Calculated properties

monoclinic ordered Cd₂Zr₀.₇₅Ti₀.₂₅O₄ (space group P2) by HSE06 (remark: doubtful: it includes the strain energy of another functional's geometry) -> ΔE_mix vs. P4322 Cd₂TiO₄ and P4322 Cd₂ZrO₄ 3.749 meV/atom